{"formula": "diiron silicide", "sg": "P-3m1, no. 164", "case": "-0.5% (0001) biaxial strain", "xc": "TM", "volume [Å³/atom]": 10.4}